VCu [P4/mmm] was studied in mTASK, where its density of states within about 0.2 eV of the Fermi level equals 1.030 states/eV per atom and its mean Fermi velocity equals 4.133 10⁵ m/s.

AgCu [R-3m] was studied in DFT-LDA, where its density of states within about 0.2 eV of the Fermi level equals 0.290 states/eV per atom and its mean Fermi velocity equals 12.11 10⁵ m/s.

VNb [Pmm2] was studied in AM05, where its density of states within about 0.2 eV of the Fermi level equals 1.593 states/eV per atom.

hcp copper was studied in BLYP, where its density of states within about 0.2 eV of the Fermi level equals 0.323 states/eV per atom and its mean Fermi velocity equals 10.40 10⁵ m/s.

Pt5PbP [P4/mmm] ((110) plane strained biaxially by +2.4%) was studied in r²SCAN+rVV10, where its density of states within about 0.2 eV of the Fermi level equals 0.357 states/eV per atom, its energy relative to the unstrained cell equals 20.80 meV/atom and its mean in-plane stress, positive in tension equals 8.149 GPa.

Ti2Fe2Ir2SnAl [P-4m2] (-3% strain along the [110] axis, no transverse cell relaxation) was studied in r2SCAN meta-GGA, where its density of states within about 0.2 eV of the Fermi level equals 0.271 states/eV per atom, its spin polarisation near the Fermi level equals 85.71 %, its largest spin moment on one atom equals 0.913 μB, its energy relative to the unstrained cell equals 12.35 meV/atom and its uniaxial stress, positive in tension equals -10.37 GPa.

Within WC, In3As2Sb [P-3m1] (+2.4% strain applied along the [0001] axis) is found to have a density of states within about 0.2 eV of the Fermi level of 0.487 states/eV per atom.

Ti2Cu3 [I4/mmm] was studied in r2SCAN meta-GGA, where its density of states within about 0.2 eV of the Fermi level equals 0.537 states/eV per atom, its spin polarisation near the Fermi level equals -18.56 % and its largest spin moment on one atom equals 0.518 μB.

ZnIr2Ge [Fm-3m] was studied in PBEsol+SOC, where its density of states within about 0.2 eV of the Fermi level equals 0.397 states/eV per atom.

TiRu3 [I4/mmm] was studied in r2SCAN meta-GGA, where its density of states within about 0.2 eV of the Fermi level equals 1.156 states/eV per atom, its mean Fermi velocity equals 3.518 10⁵ m/s, its shear modulus (Hill average) equals 97.12 GPa, its Young's modulus (Hill average) equals 259.7 GPa, its elastic constant C11 equals 333.0 GPa and its elastic constant C12 equals 255.0 GPa.

Mn2Co4AlGe [R-3m] was studied in DFT (PBEsol), where its density of states within about 0.2 eV of the Fermi level equals 0.388 states/eV per atom, its spin polarisation near the Fermi level equals 94.10 %, its shear modulus (Hill average) equals 109.4 GPa, its Young's modulus (Hill average) equals 281.8 GPa, its elastic constant C11 equals 400.5 GPa and its elastic constant C12 equals 147.2 GPa.

Ti3CoPt2Si3 [P3m1] ((0001) plane strained biaxially by -2%) was studied in revTPSS, where its density of states within about 0.2 eV of the Fermi level equals 0.507 states/eV per atom.

Within r2SCAN meta-GGA, V5Pd [C2/m] is found to have a density of states within about 0.2 eV of the Fermi level of 0.848 states/eV per atom.

Within r2SCAN meta-GGA, Zr3Cu [Pm-3m] is found to have a density of states within about 0.2 eV of the Fermi level of 1.240 states/eV per atom and a mean Fermi velocity of 2.770 10⁵ m/s.

As measured, unstrained Ni (fcc, Fm-3m) has an ordered moment of 0.6 μB (for Ni, 0 K, neutron diffraction). hcp nickel [P6_3/mmc] ((10-10) plane strained biaxially by -1%) was studied in LDA (VWN), where its density of states within about 0.2 eV of the Fermi level equals 1.998 states/eV per atom, its mean Fermi velocity equals 1.949 10⁵ m/s, its spin polarisation near the Fermi level equals -82.59 % and its largest spin moment on one atom equals 0.616 μB.

Within DFT (PBEsol), Zr2TiWN4 [C2/m] is found to have a density of states within about 0.2 eV of the Fermi level of 0.340 states/eV per atom.